formula	symmetry	case	functional	bulk modulus B<sub>0</sub> [GPa]
Zr<sub>6</sub>RuGa<sub>2</sub>	P-62m	-	PBEsol	119
Ca<sub>5</sub>Pt<sub>2</sub>Sn	I4/mcm	-	r2SCAN	43
Ti<sub>5</sub>Sn	Cmmm	-	PBEsol	119
Zr<sub>6</sub>RuIn<sub>2</sub>	P-62m	-	r2SCAN	106
WCo2	Fd-3m	-	r2SCAN	234
Rh<sub>2</sub>AgGe	Fm-3m	-	PBEsol+SOC	209
Ta<sub>5</sub>WMn<sub>4</sub>	P4/mmm	-	HSE06	254
LaTlS2	R-3m	on the lattice of LaTlSe2	r2SCAN	27
ordered Cd<sub>0.375</sub>Hg<sub>0.625</sub>S<sub>0.5</sub>Se<sub>0.5</sub>	P3m1	-	MACE-MPA-0 (machine-learned potential)	43
ordered Mg<sub>0.25</sub>Cd<sub>0.75</sub>S	R-3m	-	r2SCAN	82
plutonium sesquioxide	P-3m1	-	PBEsol	153
Au<sub>8</sub>Zn<sub>2</sub>Ga	C2/m	-	r2SCAN	112
Cu2SnSiP4	I-4	-	PET-OMat-S (machine-learned potential)	80
Pd<sub>3</sub>Sn<sub>7</sub>	Im-3m	-	PET-OMat-S (machine-learned potential)	71
VRuGa	P6<sub>3</sub>/mmc	at the lattice parameters of VNiGa	HSE06	310
Cr<sub>3</sub>Ru	Cmcm	-	PET-OMat-S (machine-learned potential)	223